carbon (C) (space group Fd-3m, No. 227), N_C at the ISF on the (111) plane, +1 charge state, referenced to the corresponding site in the bulk / PBEsol on rescaled r2SCAN geometries (VASP) (remark: not checked against measurements) / E_site at d = 0.3 Å from the fault center (hexagonal layer): 0.023 eV / E_site at d = 1.8 Å from the fault center (hexagonal layer): 0.018 eV / relative energy of the site with local cubic stacking at a distance of 3.9 Å from the middle of the fault: 0.009 eV
gold (Au) (space group Fm-3m, No. 225), Be_Au at the ISF on the (111) plane, relative to the bulk site / PBEsol on rescaled r2SCAN geometries (VASP) (remark: not checked against measurements; a lower structure may be missing) / E_site at d = 1.2 Å from the fault center (hexagonal layer): 0.023 eV / relative energy of the site with local cubic stacking at a distance of 3.6 Å from the middle of the fault: -0.013 eV
molybdenum (Mo) (space group Im-3m, No. 229), Mg solute atom at the (110) surface, unreconstructed vicinal (5 4 -1) surface, steps along [1-11], terrace width 11.5 Å, one Mg per 8.1 Å of step length, relative to Mg substituting for a surface-layer Mo atom at the terrace center / r2SCAN+rVV10 on rescaled PBEsol geometries (remark: not checked against measurements) / site energy E_site of an impurity substituting for a host Mo atom in the step-edge row: -0.27 eV / relative energy of the solute on a first-layer Mo lattice site at the base of the step: 0.97 eV / site energy of the solute adsorbed at the step, with a bulk reservoir for the extra molybdenum atom: -0.49 eV / site energy as a terrace adatom (extra Mo atom referenced to the bulk): 0.16 eV
boron arsenide (BAs) (space group F-43m, No. 216), substitutional Sc solute on the B site at a coherent (111) twin boundary, rotation twin boundary, defect charge 0, with respect to the same defect in the bulk / PBEsol on rescaled r2SCAN geometries (VASP) (remark: not checked against measurements; a lower structure may be missing) / E_site (hexagonal stacking, 1.1 Å from the fault midplane toward the anion face): 0.095 eV / E_seg (cubic stacking, 1.7 Å from the fault midplane toward the cation face): -0.075 eV
indium antimonide (InSb) (space group F-43m, No. 216), Li interstitial at the (111) ISF, charge q = +1, vs. its ground-state bulk site on the polar fault's lower-energy side / HSE06 on r2SCAN geometries (VASP) (remark: not checked against measurements; uncertain by about 0.005 eV from the potential step across the fault) / relative energy of the site coordinated by 3 Sb, 1.6 Å from the fault centre towards the anion-terminated face: 0.094 eV / relative energy of the site coordinated by 4 Sb, 5.2 Å from the fault centre towards the anion-terminated face: -0.004 eV